First-principles data

Crystal & Case & Method & Remark & Result \\
\hline
HfCp2 adsorbed on Hf/N-terminated HfN(100) & - & r2SCAN+rVV10//rev-vdW-DF2 & the same calculation in rev-vdW-DF2 missed its lab check & formation energy (reference species: Hf(s), CH$_4$(g), H$_2$(g)) 9.94 eV \\
amorphous gallium zinc oxide (Ga:Zn = 2:1 in atomic ratio) with interstitial fluorine & site where it relaxes to a fluoride ion in the -1 charge state, F coordinated to Ga (1.89 Å) and Zn (2.16 Å), Fermi level at the CBM, relative to ½F$_2$ & HISS & a learned potential made the glass; not checked against measurements; one site in one model & defect formation energy E^f[X^q] for q = -1 -3.84 eV \\